HSE06 on r²SCAN geometries run on amorphous-phase InGaZnO₄, O atom (bonded to 1 In, 1 Ga and 2 Zn; 3.19 Å from the defect) at interstitial H (charge -1; as a hydroxyl; nearest metals Ga at 2.4 Å, Ga at 2.5 Å, Zn at 2.8 Å, Ga at 2.9 Å and Ga at 3.1 Å) (remark: such values missed their lab check; a learned potential made the glass; metals trap two of the electrons, and in HSE06 such forms are almost never as stable as charge +1) finished: quadrupole coupling C_Q of ¹⁷O = 2.78 MHz